Calculated properties

We ran r²SCAN on palladium impurity at the (11-21)[1-100] symmetric tilt boundary in hexagonal close-packed ruthenium (solute replacing Ru at the GB plane, 0.84 nm² of boundary per solute atom) (remark: this method missed its lab check) and found that its solute segregation energy, referenced to a substitutional site in bulk Ru (negative values favour segregation) is -0.25 eV.